IMg2Sb in R3m
functional: SevenNet-l3i5+D3(BJ) (machine-learned potential)
bulk modulus: 29 GPa

rock-salt hafnium(III) nitride
functional: DFT (LDA)
D(E) averaged from about 0.2 eV below to about 0.2 eV above EF: 0.285 states/eV per atom

AgCu3O2 in Cmce
functional: DFT-r2SCAN
cell volume per atom: 14 A^3/atom

S4VW in P-6m2, +4.5% shear, axes [0001] and [11-20]
functional: DFT-PBEsol
net magnetic moment μ: 0.1 μB per atom

K2SnGeBr6 in Pm
functional: DFT-PBEsol
cell volume per atom: 34 A^3/atom

disodium metasilicate (Na2SiO3) in Cmc2_1, biaxially strained by +1% in the (010) plane
functional: DFT-PBEsol
lowest zone-centre optic mode frequency (negative when imaginary): 135.9 1/cm
average high-frequency dielectric constant: 2.451
long-wavelength refractive index n∞ averaged over polarisation directions: 1.566
measured: unstrained Na2SiO3 (Cmc21): refractive index = 1.52 (298 K, solid)

AsClMg2 in R3m
functional: DFT-PBEsol
lowest zone-centre optic mode frequency (negative when imaginary): 58.33 1/cm

O8ScTa2Y in P2, biaxially strained by +1.6% in the (001) plane
functional: DFT-PBEsol
cell volume per atom: 12 A^3/atom